At the TASK on r2SCAN geometries level, ZnSe (F-43m) at a substitutional Al doping level of 3.4×10²⁰ cm⁻³ (Zn-site dopant fraction x = 1.56%) (periodic array of neutral dopants, at the undoped r2SCAN lattice, no spin-orbit coupling) (remark: the same calculation in HSE06 missed its lab check) shows a Burstein–Moss shift ΔEBM (undoped host, rigid bands, same electron concentration) of 0.845 eV, an optical effective mass m*_opt from rigidly filling the undoped host's conduction band with as many electrons of 0.321 m₀ and an unscreened intraband plasma energy ħω_p of the dopant-free host with the Fermi level rigidly shifted to the same electron density of 1.22 eV.
According to TASK on r2SCAN geometries, CdTe (F-43m) with Na on 3.12% of the Cd sites (4.5×10²⁰ cm⁻³) (periodic array of neutral dopants, at the undoped r2SCAN+rVV10 lattice, no spin-orbit coupling) (remark: the same calculation in HSE06 missed its lab check) has a Burstein–Moss shift of the undoped host at the same hole concentration in the rigid-band approximation of 0.241 eV, a plasma effective mass of holes (undoped host, rigid bands, same carrier density) of 0.619 m₀ and an unscreened plasma energy Ep for an equal density of holes in the frozen band structure of the undoped crystal of 1.00 eV.
According to r²SCAN, cubic ZnS (F-43m) with Al on 1.56% of the Zn sites (4.0×10²⁰ cm⁻³) (periodic array of neutral dopants, at the undoped r2SCAN lattice, no spin-orbit coupling) (remark: the same calculation in HSE06 missed its lab check) has a Burstein–Moss shift ΔEBM (undoped host, rigid bands, same electron concentration) of 0.794 eV, an optical effective mass m*_opt from rigidly filling the undoped host's conduction band with as many electrons of 0.360 m₀ and an unscreened intraband plasma energy ħω_p of the dopant-free host with the Fermi level rigidly shifted to the same electron density of 1.24 eV.
At the r²SCAN level, InAs (F-43m) at a substitutional Ca doping level of 5.6×10²⁰ cm⁻³ (In-site dopant fraction x = 3.12%) (periodic array of neutral dopants, at the undoped r2SCAN+rVV10 lattice, no spin-orbit coupling) (remark: the same calculation in HSE06 missed its lab check) shows a Burstein–Moss shift of the undoped host at the same hole concentration in the rigid-band approximation of 0.396 eV, a plasma effective mass of holes (undoped host, rigid bands, same carrier density) of 0.473 m₀ and an unscreened plasma energy Ep for an equal density of holes in the frozen band structure of the undoped crystal of 1.27 eV.
According to LAK on r2SCAN geometries, rhombohedral InGaZnO4 (R3m) with Sc substituting for 11.1% of the Zn (1.4×10²¹ dopants per cm³) (crystal with Ga and Zn in separate layers, periodic array of neutral dopants, at the undoped r2SCAN lattice, no spin-orbit coupling) (remark: the same calculation in HSE06 missed its lab check) has a Burstein–Moss shift ΔEBM (undoped host, rigid bands, same electron concentration) of 1.323 eV, an optical effective mass m*_opt from rigidly filling the undoped host's conduction band with as many electrons of 0.466 m₀ and an unscreened intraband plasma energy ħω_p of the dopant-free host with the Fermi level rigidly shifted to the same electron density of 2.01 eV.
According to LAK on r2SCAN geometries, P-4m2 GaAlAs2 doped with 1.4×10²¹ cm⁻³ Mg (12.5% of the Ga sites) (ordered alloy, periodic array of neutral dopants, at the undoped r2SCAN lattice, no spin-orbit coupling) (remark: the same calculation in HSE06 missed its lab check) has a blue shift of the absorption edge of 0.449 eV, a m*h,opt of 0.578 m₀ and an unscreened free-carrier plasma energy of 1.81 eV.
According to HSE06 on r2SCAN geometries, Zn2SnO4 (P4122) with 12.5% of the Sn sites occupied by Ta (1.5×10²¹ cm⁻³) (periodic array of neutral dopants, at the undoped r2SCAN lattice, no spin-orbit coupling) (remark: this method missed its lab check) has a Burstein–Moss shift ΔEBM (undoped host, rigid bands, same electron concentration) of 1.384 eV, an optical effective mass m*_opt from rigidly filling the undoped host's conduction band with as many electrons of 0.454 m₀ and an unscreened intraband plasma energy ħω_p of the dopant-free host with the Fermi level rigidly shifted to the same electron density of 2.17 eV.
At the LAK on r2SCAN geometries level, In2O3 (Ia-3) doped with germanium to 4.8×10²⁰ cm⁻³ (1.56% of the indium sites) (periodic array of neutral dopants, site beside 6 O, at the undoped r2SCAN lattice, site symmetry -3, no spin-orbit coupling) (remark: the same calculation in HSE06 missed its lab check; another form is close in energy, and other methods may prefer it) shows a Burstein–Moss shift ΔEBM (undoped host, rigid bands, same electron concentration) of 0.821 eV, an optical effective mass m*_opt from rigidly filling the undoped host's conduction band with as many electrons of 0.335 m₀ and an unscreened intraband plasma energy ħω_p of the dopant-free host with the Fermi level rigidly shifted to the same electron density of 1.40 eV.
According to HSE06 on r2SCAN geometries, In-site-doped InN (P63mc, [Ge]/([Ge]+[In]) = 6.25%, N_Ge = 2.0×10²¹ cm⁻³) (periodic array of neutral dopants, at the undoped r2SCAN lattice, no spin-orbit coupling) (remark: this method missed its lab check) has a Burstein–Moss shift ΔEBM (undoped host, rigid bands, same electron concentration) of 2.386 eV, an optical effective mass m*_opt from rigidly filling the undoped host's conduction band with as many electrons of 0.522 m₀ and an unscreened intraband plasma energy ħω_p of the dopant-free host with the Fermi level rigidly shifted to the same electron density of 2.30 eV.
According to LAK on r2SCAN geometries, ZnSe (F-43m) at a substitutional P doping level of 3.4×10²⁰ cm⁻³ (Se-site dopant fraction x = 1.56%) (periodic array of neutral dopants, at the undoped r2SCAN lattice, no spin-orbit coupling) (remark: the same calculation in HSE06 missed its lab check) has a blue shift of the absorption edge of 0.107 eV, a m*h,opt of 0.830 m₀ and an unscreened free-carrier plasma energy of 0.755 eV.
At the r²SCAN level, InSb (F-43m) with Ge on 6.25% of the In sites (9.0×10²⁰ cm⁻³) (periodic array of neutral dopants, at the undoped r2SCAN+rVV10 lattice, no spin-orbit coupling) (remark: the same calculation in HSE06 missed its lab check; the sampled k-points may miss some valleys) shows an optical band gap widening (undoped host, same electron concentration, jellium background) of 1.145 eV, an electron effective mass from the plasma frequency (undoped host in jellium, same n) of 0.204 m₀ and an unscreened plasma frequency of the undoped host with the same number of electrons in a jellium background of 2.47 eV.